| Compound | Space group | System | Method | Remark | Result |
|---|---|---|---|---|---|
| Si-O scission by HF with HOAc (aqueous, SiO$_{2}$ modeled as the cluster SiF$_{3}$-OSiH$_{3}$) | - | associative alternative to the most favorable pathway found, 1 M etchant as a preformed complex, 3 added explicit waters | PBE0-D3(BJ)/SMD//B3LYP-D4 | this method missed its lab check | Gibbs energy barrier at 25 °C (largest rise from the reactants or any minimum reached first) 30.9 kJ/mol |
| B1 W2 | I4/mcm | geometry optimized at the r²SCAN level | r²SCAN + spin-orbit coupling | the lattice has imaginary phonons at 295 K in one or more functionals | product ρλ of resistivity and mean free path (constant mean free path, along a) 10.7 ×10⁻¹⁶ Ω m²; product ρλ of resistivity and mean free path (constant mean free path, along c) 8.89 ×10⁻¹⁶ Ω m²; product ρλ of resistivity and mean free path (constant mean free path, from the conductivity's mean over directions) 10.0 ×10⁻¹⁶ Ω m² |
| zinc-blende GaAs | F-43m | B on Ga's site next to interstitial H, charge 0, C3v symmetry | PBEsol at r²SCAN's lattice | - | bond length B-H (at the defect, 64-site cell, one k-point) 1.268 Å |
| MoF$_{6}$ adsorbed on hydroxylated monoclinic HfO$_{2}$($\bar{1}$11) with 2.3 × 10¹⁴ terminal and 2.3 × 10¹⁴ bridging OH per cm² | - | 0.76 intact molecules per nm² | RPA@PBEsol//r²SCAN+rVV10 | not checked against measurements; partly dissociated, with a bond stretched by over 18% | adsorption energy (negative if bound) -2.47 eV |
| rutile TiO$_{2}$ | P4$_{2}$/mnm | Ti-site Pb, using elemental reference phases for the atomic chemical potentials | r²SCAN with HSE06 band edges | not checked against measurements | formation energy with Fermi level in mid gap 7.80 eV; most stable charge with Fermi level in mid gap 0.00 e |
| Ga$_{2}$O$_{3}$ in the amorphous phase | - | O atom (bonded to 3 Ga; 3.63 Å from the defect) at interstitial H (charge -1; as a hydroxyl; nearest metals Ga at 2.4 Å, Ga at 2.4 Å, Ga at 2.5 Å, Ga at 2.8 Å and Ga at 3.2 Å) | HSE06 on r²SCAN geometries | such values missed their lab check; a learned potential made the glass; metals trap two of the electrons, and in HSE06 such forms are almost never as stable as charge +1; includes a lasting rearrangement of the glass | quadrupole coupling C_Q of ¹⁷O 5.21 MHz |
| In-Ga-Zn oxide (amorphous, 3:1:1 metal atomic ratio) | - | In atom (bonded to 5 O; 3.35 Å from the defect) at interstitial H (charge +1; as a hydroxyl; nearest metals In at 2.6 Å, In at 2.7 Å, Zn at 2.9 Å, In at 2.9 Å and In at 3.1 Å) | DFT (r2SCAN) | such values missed their lab check, which had only other elements; a learned potential made the glass | quadrupole coupling C_Q of ¹¹⁵In -315 MHz; field-gradient asymmetry η 0.87 |
| antipolar orthorhombic (Pbca) HfO2 with Nd on 18.8% of the cation sites and compensating vacancies on 4.69% of the O sites | - | stress-free, one quasi-random Hf26Nd6O61 cell | HSE06 on r²SCAN+rVV10 geometries | not checked against measurements; the polar phase is strongly distorted; the antipolar phase is strongly distorted; 4f levels left out | highest filled level relative to the polar Pca21 phase's (aligned at the anions) -0.01 eV; lowest empty level relative to the polar Pca21 phase's (aligned at the anions) 0.05 eV |
| gas-phase dissociation Sn(vinyl)2 → Sn(vinyl) + C2H3 | - | - | r²SCAN-D4//ωB97X-D3(BJ) | not checked against measurements | bond dissociation energy at 0 K 2.59 eV |
| In-Ga-Zn oxide (amorphous, 1:1:4 metal atomic ratio) | - | O atom (neighbours Zn at 1.99 Å (which has 3 O), Zn at 2.00 Å (4 O), Zn at 2.03 Å (4 O), In at 2.10 Å (5 O); 3.02 Å from the defect) at interstitial H (charge -1; as H on metal; nearest metals Zn at 1.7 Å, Zn at 1.7 Å, In at 2.8 Å, Ga at 3.0 Å and Zn at 3.4 Å) | HSE06 on r²SCAN geometries | such values missed their lab check; a learned potential made the glass; usually not the lowest form at this charge | quadrupole coupling C_Q of ¹⁷O 2.76 MHz; field-gradient asymmetry η 0.55 |
| isolated neutral Sn–Tl diatomic system | - | lowest-lying state found, measured from the free-atom dissociation limit | scalar-relativistic Hartree-Fock | not checked against measurements | interaction energy (0.9 Å apart) 551.3 eV; interaction energy (1 Å apart) 354.6 eV; interaction energy (1.1 Å apart) 229.9 eV |
| B2 LuIr | - | geometry optimized at the r²SCAN level | r²SCAN + spin-orbit coupling | - | product ρλ of resistivity and mean free path (constant mean free path) 28.8 ×10⁻¹⁶ Ω m² |
| amorphous Si4O5N2 | - | one HF molecule, at one cell's bottleneck, in a ring of 8 Si, 1 N and 7 O atoms, centred 2.34 Å from the nearest atom of the undisturbed glass, closest contact H to O 1.80 Å | PBE0-D3(BJ) on r²SCAN+rVV10 geometries | not checked against measurements; a learned potential made the glass; for the intact gas, which may also react with the glass; one of the path's saddles is unconfirmed, so the barrier may be too low; the top is approximate, as no saddle converged | barrier to permeation (highest point of the easiest path through the glass, relative to the free gas) 0.07 eV; barrier to diffusion (highest point of the easiest path through the glass, relative to the lowest site) 0.55 eV |
| non-crystalline Ta$_{2}$O$_{5}$ with 4.7 surface OH groups per square nanometer | - | MoCl5 adsorbed on a full inhibitor layer of acetylacetone (enol) (bound by Hacac + OH* → C5H7O2* + H2O; 3.1 per nm²), 1.27 nm² periodic slab model | r²SCAN+rVV10 | not checked against measurements; one patch of a glass that a learned potential made; the slab has a lower form | molecular adsorption energy (negative if bound) -1.09 eV |
| strontium-doped tetragonal ZrO$_{2}$ (space group P42/nmc) with Sr on 3.12% of its cation sites and compensating vacancies on 1.56% of its O sites | - | epitaxial constraint: polar phase (111), biaxial strain 0%, orientation of lowest energy for this phase, 1 SQS, Zr$_{31}$SrO$_{63}$ | r²SCAN+rVV10 | this method missed its lab check | mean static permittivity (at fixed strain) 49.5; static permittivity normal to the film (at fixed strain, with its fourfold axis at about 55° to the film's normal) 50.2; lowest principal static permittivity (at fixed strain) 22.0; middle principal static permittivity (at fixed strain) 58.9; highest principal static permittivity (at fixed strain) 67.5 |
| dissociation of adsorbed CH$_{2}$ into adsorbed CH and H on I-precovered Ir(111) (5.8 I atoms per nm²) | - | periodic surface cell of 1.03 square nanometres | r²SCAN+rVV10//rev-vdW-DF2 | the same calculation in rev-vdW-DF2 missed its lab check on clean surfaces' barriers; the saddle is mainly another motion than the bond's breaking | reverse activation barrier from the separately adsorbed products 0.86 eV |